DFT results

Q: What does r2SCAN give for Mo2CoB2 in Immm, No. 71?
A: The volume is 10.1 Å³/atom.

Task: estimate the r2SCAN+rVV10 result for YIrGe in Pnma, No. 62.
Answer: density 10.59 g/cm³, energy above competing phases -35 meV/atom, cohesive energy 6.35 eV/atom and states at Fermi level 0.32 per eV per atom

Task: estimate the PBEsol result for WPd7 in I4/mmm, No. 139.
Answer: shear modulus 86 GPa and Young's modulus 230 GPa

Q: What does PBEsol+DMFT at 600 K give for FeSb2O6 in P4_2/mnm, No. 136 (double counting: following, kelvin: 600)?
A: The magnetic ions' share of the states at the poorer edge of the gap by DMFT, taken as 0 if there is no gap or a wide band sets it is 11 %.